Simulation summary

At the PBEsol on r2SCAN geometries level, vacancy-mediated migration of Nb in trigonal W<sub>2</sub>C (tungsten hemicarbide) (P-31m, trigonal) (W-site species + V_W pair, chemical-potential range cut off by elemental precipitation or spontaneous vacancies, stability against other compounds not imposed) (remark: the same calculation in r2SCAN missed its lab check; diffusion in real samples may be far faster) shows an activation energy for diffusion including vacancy formation in the tungsten-rich limit of 4.98 eV and an activation energy for diffusion including vacancy formation in the carbon-rich limit of 4.88 eV.
At the r²SCAN level, vacancy-mediated migration of Ca in cubic AuAl<sub>2</sub> (gold dialuminide) (Fm-3m, cubic) (Al-site species + V_Al pair, chemical-potential range cut off by elemental precipitation or spontaneous vacancies, stability against other compounds not imposed) (remark: this method missed its lab check; may not be converged with the cell's size; diffusion in real samples may be far faster) shows an activation energy for diffusion including vacancy formation in the gold-rich limit of 1.66 eV and an activation energy for diffusion including vacancy formation in the aluminum-rich limit of 2.38 eV.